- AsCl2Br in P1: M05 theoretical band gap E_g 4.89 eV
- MgGa2Si2 in I4/mmm: DFT-HSE06 theoretical band gap E_g 0.00 eV